Simulation summary

copper indium disulfide, film, in (010) orientation,, roughly 8 angstroms thick, using the ordered phase's crystallographic axes, outermost sulfur atoms replaced by tellurium | PBEsol | ⟨d$_{NN}$⟩: 2.342 Å | thickness between the outermost atoms: 7.179 Å | nearest-neighbor distance between a substituted site and the rest of the film: 2.501 Å
rhombohedral nickel subselenide (0001) surface (R32, #155), 4.7 Å thick film | MACE-MPA-0 (machine-learned potential) | E$_{surf}$: 1.01 J/m2
W2MoVTe8 (P3m1), neutral W vacancy (site 1 of 2), 36-atom cell, from the pure elements | rVV10 | formation energy E$_{f}$: 2.41 eV
LiAuP$_{2}$ (Cc, #9) | M06-2X (remark: doubtful) | calculated largest E$_{g}$ near the Fermi energy: 2.849 eV | calculated HOMO-LUMO gap: 2.849 eV